First-principles data

| crystal | space group | case | functional | remark | result |
|---|---|---|---|---|---|
| Pb₃HgTe₄ | C2/m | - | M06 | - | calculated bandgap energy 0.69 eV |
| Ba2CaNbO6 | C2/m | -3% uniaxial strain along [100] | HISS | - | mean atomic volume 15.0 Å3/atom |
| CaB₂HfO₆ | R-3c | (0001) in-plane biaxial strain of -1.2% | r2SCAN meta-GGA | - | lattice strain perpendicular to the (0001) planes 1.208 % |
| W₅Al | Cmmm | - | DFT (PBEsol) | - | electron-phonon resistivity at 300 K 55.7 μΩ-cm |
| WTiS₃Te | P3m1 | - | DFT-LDA | - | average DOS within approximately ±0.2 eV of the Fermi level 0.460 states/eV per atom; largest local magnetic moment (spin contribution) 0.000 μB |
| TiAg2 | P4/nmm | - | PBEsol+DMFT | - | maximum dynamically screened moment of a d shell in the paramagnetic state 0.114 μB; largest instantaneous d-shell magnetic moment 1.675 μB; mass enhancement factor 1.137 |
| Sn5S3Se2 | R-3m | - | PET-MAD-S 1.6 (machine-learned potential) | without LO-TO splitting | highest-frequency Γ mode without LO–TO splitting 222 cm⁻¹ |
| La₂AlTe | Cmcm | - | DFT (PBEsol) | - | average DOS within approximately ±0.2 eV of the Fermi level 0.862 states/eV per atom; Voigt–Reuss–Hill shear modulus 26.56 GPa; aggregate Young's modulus Y (VRH) 68.45 GPa; ν (Hill average) 0.289; aggregate compressional wave velocity VP 3.929 km/s; transverse sound velocity vt of the polycrystalline aggregate 2.142 km/s |
| RbNa2CuO2 | I4mm | - | HSE06 hybrid DFT | - | calculated bandgap energy 3.28 eV |
| TiSiC2 | P-4m2 | - | DFT (PBEsol) | - | mean atomic volume 11.6 Å3/atom |
| MgV4AlC2 | P-6m2 | - | SOGGA | - | formation enthalpy -0.43 eV/atom |
| Be₃Zn₃S₄Te₂ | P3m1 | - | DFT (PBEsol) | - | lowest optical phonon frequency at Γ (imaginary shown as negative) 40.06 cm⁻¹; mean clamped-ion dielectric constant 6.549; lattice thermal conductivity (κxx + κyy + κzz)/3 at room temperature 18.13 W/m·K; κph(300 K) perpendicular to the c axis 21.02 W/m·K; average lattice thermal conductivity of the isotopically pure crystal at room temperature 19.45 W/m·K; direction-averaged n(0) 2.559 |